Computed values

polar orthorhombic HfO2 in Pca21, point defect Sr_Hf, charge -1, spin 1/2, about C1 symmetry, nucleus: Sr with 8 O at 2.32 to 3.04 Å, part of the defect, 2.33 Å from the atom with the most spin | r²SCAN on HSE06 geometries (remark: this charge is never the stable one; the electron may be partly the host's own; the isotropic part lacks core polarization) | isotropic HFC of ⁸⁷Sr -23.8 MHz | b(⁸⁷Sr) (hyperfine convention A∥ = a + 2b) -7.18 MHz